Computed values

Q: What does DFT (r2SCAN) give for nickel incorporated on the platinum sublattice (site 1 of 4) in Pt-Zn-Sn compound Pt₉Zn₂Sn in P4/mmm (1 in 18)?
A: The substitution energy is 0.24 eV.

Q: What does hybrid DFT (HSE06) give for a neutral B interstitial in Mg2ScZn9 in C2/m (36-atom cell, from the pure elements) (remark: doubtful: it includes the strain energy of another functional's geometry)?
A: The formation energy is 2.53 eV.

Task: estimate the TPSS result for the Sc-Ir-Al compound Sc₂IrAl in Fm3̄m.
Answer: density of states within about 0.4 eV of the Fermi level 0.424 states/eV per atom

Q: What does r2SCAN+D3(BJ)-ATM give for B substituting for C (site 2 of 2) in BaCaC2O6 in P21/m (1 in 8)?
A: The calculated widest gap near the Fermi level is 5.180 eV and the calculated gap between filled and empty levels is 0.311 eV.